Simulation summary

Crystal & Symmetry & System & Method & Result \\
\hline
SnO2 & P3121 & +1% biaxial strain in the (10-10) plane, other dimensions held & DFT-PBE & energy relative to the unstrained structure 0.454 meV atom⁻¹; mean in-plane normal stress in the tension-positive convention 0.418 GPa \\
BiSbS₃ & - & sheet, +6% in-plane biaxial strain & PBEsol+D3(BJ) & energy relative to the unstrained structure 52.21 meV atom⁻¹; average in-plane stress σ2D (+ tensile, − compressive) 4.858 N/m \\
RbNaCO₃ & #156 & -1.5% [0001] uniaxial strain, lateral dimensions fixed & DFT-PBEsol & energy relative to the unstrained structure 0.521 meV atom⁻¹; uniaxial stress (+ tensile, − compressive) -0.559 GPa \\
InGa₃Al₂N₆ & #8 & (001) in-plane biaxial strain of +3% & DFT (LDA) & energy relative to the unstrained structure 20.67 meV atom⁻¹; mean in-plane normal stress in the tension-positive convention 9.483 GPa \\